{"formula": "transition state of the gas-phase protolysis Rh(EtCp)(chd) + HBr → Rh(chd)Br + EtCpH", "case": "singlet path; EtCpH: 1-ethylcyclopentadiene, chd: 1,3-cyclohexadiene", "xc": "ωB97X-D3(BJ)", "H-C distance (forming bond) [Å]": 1.28, "Mayer bond order of the forming H-C bond": 0.54}
{"formula": "product complex of the gas-phase protolysis Ni(CH2CHCH2)Cp + (CH3)3CNH2 → Ni((CH3)3CNH)Cp + CH3CHCH2", "case": "singlet", "xc": "ωB97X-D3(BJ)", "H-C bond distance (bond that forms during the reaction) [Å]": 1.10, "Mayer bond index of the H-C bond that the reaction creates": 0.96}
{"formula": "the product complex of the gas-phase protolysis Pt(CH2CHCH2)2 + CH3CH2OH → Pt(CH2CHCH2)(CH3CH2O) + CH3CHCH2", "case": "singlet", "xc": "ωB97X-D3(BJ)", "H-C bond distance (bond that forms during the reaction) [Å]": 1.10, "Mayer bond index of the H-C bond that the reaction creates": 0.96}
{"formula": "the product complex of the gas-phase protolysis MoH2(EtCp)2 + N2H4 → MoH2(NH2NH)(EtCp) + EtCpH", "case": "singlet; EtCpH: 1-ethylcyclopentadiene", "xc": "ωB97X-D3(BJ)", "H-C bond distance (bond that forms during the reaction) [Å]": 1.10, "Mayer bond index of the H-C bond that the reaction creates": 0.91}